First-principles data

HSE03 predicts that tetragonal Co2MnMg (P4/mmm) (remark: doubtful: it relaxed to a cell whose proportions differ from the given one's by over 8%) has a computed bandgap of 0.00 eV.
AM05 predicts that tetragonal AuTi (P4/mmm) has a D(E) averaged from about 0.2 eV below to about 0.2 eV above EF of 1.200 states/eV per atom, a Fermi velocity averaged over the Fermi surface of 4.335 10⁵ m/s, a Drude plasma energy ħω_p averaged over directions of 6.690 eV, a basal-plane Drude plasma energy ħω_p of 7.080 eV, a c-axis Drude plasma frequency of 5.831 eV and a product of resistivity and electron mean free path, averaged over directions of 5.562 10⁻¹⁶ Ω m².
rev-vdW-DF2 predicts that tetragonal Cu2LaAsP (I4mm) has a D(E) averaged from about 0.2 eV below to about 0.2 eV above EF of 0.341 states/eV per atom.
LDA gives NaLiO2 (P-6m2) a cell volume per atom of 10.4 Å³/atom.
PBEsol gives orthorhombic ordered Ta0.5Nb1.5Ni (Amm2) (-2.4% biaxial strain in the (100) plane) (remark: without LO-TO splitting) a highest phonon wavenumber at q = 0 (without LO–TO splitting) of 267 1/cm.
LDA predicts that Ag3Sn4 (R-3m) (remark: doubtful: it includes the strain energy of another functional's geometry) has an enthalpy of formation of 0.01 eV per atom.
MS2 gives cubic InZnPtZr (F-43m) (remark: doubtful: it includes the strain energy of another functional's geometry) an enthalpy of formation of -0.60 eV per atom.
HSE06+D3(BJ) gives trigonal P2Se3 (diphosphorus triselenide) (P-3m1) (on the lattice of As2Se3) a computed Eg (direct) of 0.902 eV.
HSE06 gives cubic GaCa3O (Pm-3m) a D(E) averaged from about 0.4 eV below to about 0.4 eV above EF of 0.461 states/eV per atom and a highest Gamma-point phonon wavenumber of the calculated cell of 346.5 1/cm.
HSE06 predicts that monoclinic GaInSc2N4 (C2/m) has an enthalpy of formation of -0.94 eV per atom.
HSE06 predicts that Cd2HgZnSe3S (Pmm2) (-2.4% biaxial strain in the (001) plane) has a computed bandgap of 1.06 eV.
PBEsol predicts that cubic CuMoFr2I6 (Fm-3m) (remark: not the ground state; without LO-TO splitting) has a highest phonon wavenumber at q = 0 (without LO–TO splitting) of 168 1/cm.